β-Si3N4(0001) slab with 6.0 NH2 and 6.0 NH surface sites per nm², reaction N-H* + N-AlMe(OiPr)* → (N)2Al(OiPr)* + CH4 (later ligand exchange; following N-H* + AlMe2(OiPr) → N-AlMe(OiPr)* + CH4; the grafted Al is bonded to one N and two NH2 of the surface), simulation cell of area 1.50 nm² by rev-vdW-DF2//r2SCAN+rVV10 (remark: not checked against measurements) → reaction energy to the infinitely separated products, at the most favorable site found -0.50 eV
surface reaction CH3CH2I_ads → CH3CHI_ads + H_ads on Mo(110) with 10.7 × 10¹⁴ cm⁻² of preadsorbed CO, A = 1.12 nm² by rev-vdW-DF2 (remark: not checked against measurements; the layer rearranges into a higher form than its reference, and a lower one may exist; an adsorbed state may be short-lived) → ΔE_rxn (species adsorbed separately) 0.88 eV
(10-10) surface of fluorinated wurtzite-type ZnO, 11.9 F atoms/nm², ligand transfer F* + ZrCl4 → Cl* + ZrFCl3, which hands Cl to a top Zn atom (originally bonded to 4 F and 1 O), cell area 1.34 nm² by ωB97M-V//r2SCAN+rVV10 (remark: not checked against measurements; the surface is metastable, as it has a lower form) → energy change of reaction, separated reactants to products after desorption -0.79 eV, energy of the adsorbed products relative to the separated reactants, before desorption -2.56 eV, desorption energy of the gaseous reaction product 1.76 eV
InP (110) surface, otherwise clean, reaction C2H5* + H* → C2H6(g) (recombinative desorption) at two top atoms that face each other across a trough (In-C2H5 and P-H), surface supercell of 1.47 nm² by r2SCAN+rVV10 (remark: not checked against measurements) → E_rxn to fully separated products -0.48 eV, reaction energy ΔE before by-product desorption, products adsorbed -0.78 eV, energy cost of desorbing the gaseous product from the surface 0.29 eV
decomposition of chemisorbed or physisorbed CH3CHNCH3 to surface-bound CH3CNCH3 and H on Co/Si-terminated CoSi2(110) by r2SCAN+rVV10//rev-vdW-DF2 (remark: not checked against measurements) → ΔE_rxn (species adsorbed separately) -0.23 eV
cyclo[C(CH3)(SiI3)CHCHCHCH]* → (MeCp)* + SiI3* on the Si-terminated ZrSi2(021) surface (axes c < a < b) by RPBE//rev-vdW-DF2 (remark: not checked against measurements) → ΔE_rxn (species adsorbed separately) -1.07 eV
the reaction SiI2N(C(CH3)(NCH(CH3)2))(CH(CH3)2)* → SiIN(C(CH3)(NCH(CH3)2))(CH(CH3)2)* + I* on Ni/Si-terminated NiSi(010) (axes b < a < c) by optB88-vdW//rev-vdW-DF2 (remark: not checked against measurements) → ΔE_rxn (species adsorbed separately) -0.61 eV
adsorbed CF3C(O)CC(CF3)O → adsorbed CF2C(O)CC(CF3)O + adsorbed F on θ-CuAl2(101) with Al/Cu termination by rev-vdW-DF2 (remark: not checked against measurements) → ΔE_rxn (species adsorbed separately) -1.38 eV
dissociation of adsorbed CH2CH into adsorbed CH2C and H on Ir(100) by optB88-vdW//rev-vdW-DF2 (remark: not checked against measurements) → ΔE_rxn (species adsorbed separately) -0.20 eV
fluorinated α-Al2O3(0001), with 15.3 F per nm², ligand transfer F* + SnCl4 → Cl* + SnFCl3, which hands Cl to a top Al atom (originally bonded to 3 O and 3 F), 1.37 nm² cell by rev-vdW-DF2//r2SCAN+rVV10 (remark: not checked against measurements; a surface atom is also pulled from its site; the product has a lower form) → energy change of reaction, separated reactants to products after desorption 2.83 eV, desorption energy of the gaseous reaction product 0.83 eV
reaction TaH(Cp)* → TaH* + (Cp)* on N-terminated ε-TaN(10-11) by rev-vdW-DF2 (remark: this method puts whole depositions too far uphill) → ΔE_rxn (species adsorbed separately) 1.07 eV
AlN(10-10) with each topmost Al capped by one OH and each topmost N by one H, etch step *Al + *NH2 + HBr(g) → *Al-Br + NH3(g) (HBr turning NH2 into NH3; once the site has reacted with 1 HBr), in-plane cell area of 0.93 nm² by r2SCAN+rVV10 (remark: not checked against measurements; the surface is metastable, as it has a lower form) → ΣE(isolated products) − ΣE(isolated reactants) 0.35 eV
OSG (SiCOH) with one methyl group per three Si atoms (modeled as Si30C10O55H30), reaction Si-O + CH3OH → Si-OCH3 + H-O of one molecule with one Si-O bond, lowest obtained in a survey of bonds of the same type by rev-vdW-DF2 on r2SCAN+rVV10 geometries (remark: the same calculation in r2SCAN+rVV10 missed its lab check on reaction energies; the glass is a bond-switching model) → energy change on reaction, starting from the free gas and the gas-free glass (negative when favoured) -0.77 eV
H12Si108 model of a-Si:H with 10% H, reaction Si-H + HBr → Si-Br + H2 of one molecule with one Si-H bond, d(Si–H) = 1.49 Å, site selected for a low-lying TS, Si attacked (Si–H 1.49 Å, Si–Si 2.37, 2.42, 2.48 Å), H leaving (bonded to 1 Si) by r2SCAN+rVV10 (remark: this method missed its lab check on reaction energies; a learned potential made the glass; some cells of the glass have a lower form) → net reaction energy (zero at infinitely separated molecule and glass, byproduct evolved as free gas, exothermic negative) -0.90 eV
BPSG with an atomic ratio B:P:Si = 3:2:14 (modeled as Si28B6P4O75), reaction Si-O + HBr → Si-Br + H-O of one molecule with one Si-O bond, single site chosen for a low-energy product: bond length 1.6 Å, Si under attack bound to 4 O, departing O bound to 1 B and 1 Si with a bond angle of 140° by r2SCAN on r2SCAN+rVV10 geometries (remark: the same calculation in r2SCAN+rVV10 missed its lab check on reaction energies; the glass is a bond-switching model) → energy change on reaction, starting from the free gas and the gas-free glass (negative when favoured) 0.15 eV
the reaction Mo(cyclo[CCHCHCHCH])* → Mo* + cyclo[CCHCHCHCH]* on Si-terminated Mo5Si3(110) by optB88-vdW//rev-vdW-DF2 (remark: this method puts whole depositions too far uphill) → ΔE_rxn (species adsorbed separately) 1.60 eV
otherwise clean pseudomorphic Si0.5Ge0.5(001)-2×1 on Si (−2.0% in-plane strain), reaction OH* → O* + H* (decomposition of an adsorbed fragment; the group's H moves to a surface Si atom that is two bonds from its site, and its O atom bonds to a surface Ge atom that is bonded to its site) at the two atoms of one dimer (Si-OH and Si-H), surface supercell of 2.36 nm² by RPBE//r2SCAN+rVV10 (remark: not checked against measurements; one random arrangement of the alloy) → energy change of the reaction 0.41 eV, energy of reaction to the product, lowest-energy site found -0.43 eV
Cp–SiCl3 bond breaking, cyclo[CH(SiCl3)CHCHCHCH]* → (Cp)* + SiCl3*, on Si/Ti-terminated C54 TiSi2 (131) (lattice parameters a < b < c) by r2SCAN+rVV10//rev-vdW-DF2 (remark: not checked against measurements) → ΔE_rxn (species adsorbed separately) -2.11 eV
the reaction SiH2I2* → SiHI2* + H* on Si-terminated NiSi2(111) precovered with 6.1 I per nm², 1.15 nm² cell by r2SCAN+rVV10//rev-vdW-DF2 (remark: not checked against measurements) → ΔE_rxn (species adsorbed separately) -0.09 eV
the reaction AlH(CH3)2Cl* → AlH(CH3)2* + Cl* on Al-terminated Ni2Al3(10-11) by optB88-vdW//rev-vdW-DF2 (remark: this method puts whole depositions too far uphill) → ΔE_rxn (species adsorbed separately) -0.15 eV
a-La2Hf2O7, reaction Hf-O + H2O → Hf-OH + H-O of one molecule with one Hf-O bond, lowest obtained in a survey of bonds of the same type by r2SCAN on r2SCAN+rVV10 geometries (remark: the same calculation in r2SCAN+rVV10 missed its lab check on reaction energies; a learned potential made the glass; the search is unsure in glasses with a metal; may be too high, as the bonds picked for it gave no value; the attacked bond doesn't fully break; the energy may include a settling of the glass) → energy change on reaction, starting from the free gas and the gas-free glass (negative when favoured) -0.34 eV
HCOOH* → HCOO* + H* on Rh(211) precovered with 5.6 Cl/nm², A = 1.07 nm² by optB88-vdW//rev-vdW-DF2 (remark: not checked against measurements) → ΔE_rxn (species adsorbed separately) -0.09 eV
the reaction CH2OH* → HCHO* + H* on Al/Ru-terminated RuAl(110) by rev-vdW-DF2 (remark: not checked against measurements) → ΔE_rxn (species adsorbed separately) -0.93 eV
clean Ge(001) 2×1, reaction SbCl3(g) → SbCl2* + Cl* (dissociative adsorption; the two halves go to opposite ends of two neighbouring dimers) at whichever two nearby dimer atoms give the lowest path (bare Ge and bare Ge), surface supercell of 2.56 nm² by HSE06-D3(BJ)//r2SCAN+rVV10 (remark: not checked against measurements) → reaction energy at the most stable site found, from separated reactants to product -2.61 eV
decomposition of chemisorbed or physisorbed SiClF3 to surface-bound SiF3 and Cl on Si/Ti-terminated Ti5Si3(0001) by r2SCAN+rVV10//rev-vdW-DF2 (remark: not checked against measurements; run without spin, with rev-vdW-DF2's change with spin added; the program warned about an electronic state) → ΔE_rxn (species adsorbed separately) -1.84 eV
decomposition of NH3* to NH2* + H* over Ru(10-15) in the presence of coadsorbed cyclopentadienyl (Cp) at 1.8 nm⁻², A = 1.69 nm² by r2SCAN+rVV10//rev-vdW-DF2 (remark: not checked against measurements) → ΔE_rxn (species adsorbed separately) -0.80 eV
the reaction Mo(HBr)NBr3* → MoNBr3* + HBr* on Mo/N-terminated β-Mo2N(001) by RPBE//rev-vdW-DF2 (remark: this method puts whole depositions too far uphill) → ΔE_rxn (species adsorbed separately) -0.07 eV
amorphous Si2N2O surface with 1.7 NH2/nm², 3.4 OH/nm² and 3.4 NH/nm², etch step (*NH)2(*O)Si(OH) + HF(g) + NH3(g) → (*NH)2SiF(OH) + *OH + NH3(g) (HF breaking the Si-O back bond, with NH3 as the proton's relay), site: Si, initial bonds: O 1.62 Å, O 1.66 Å, N 1.70 Å, N 1.73 Å, bond broken: 1.66 Å, cell area: 1.18 nm² by rev-vdW-DF2//r2SCAN+rVV10 (remark: not checked against measurements; its edge-sharing tetrahedra may be unusually reactive; one patch of a glass that a learned potential made; one site of one small amorphous model; the surface is metastable, as it has a lower form) → ΣE(isolated products) − ΣE(isolated reactants) -0.81 eV, reaction energy ΔE_r (free reactants to adsorbed products, desorption excluded) -1.31 eV, energy required to desorb the volatile reaction product 0.50 eV
surface reaction HCO(a) → CH(a) + O(a) on the Si termination of HfSi(210) (unit cell axes b < c < a) by r2SCAN+rVV10//rev-vdW-DF2 (remark: not checked against measurements) → ΔE_rxn (species adsorbed separately) -1.71 eV
the reaction CH4* → CH3* + H* on Al/Co-terminated CoAl(110) precovered with 4.4 AlCl per nm², 0.91 nm² cell by optB88-vdW//rev-vdW-DF2 (remark: not checked against measurements; the program warned about an electronic state) → ΔE_rxn (species adsorbed separately) -0.10 eV
decomposition of chemisorbed or physisorbed HfHNF to surface-bound HfHN and F on Hf/N-terminated HfN(100) by RPBE//rev-vdW-DF2 (remark: this method puts whole depositions too far uphill) → ΔE_rxn (species adsorbed separately) 0.34 eV
the reaction SiH2Cl2* → SiH2Cl* + Cl* on Si-terminated NbSi2(10-12) precovered with 3.9 N(CH3)2 per nm², 1.53 nm² cell by optB88-vdW//rev-vdW-DF2 (remark: not checked against measurements; an adsorbed state may be short-lived; it may split as it lands; the surface itself rearranges) → ΔE_rxn (species adsorbed separately) -0.68 eV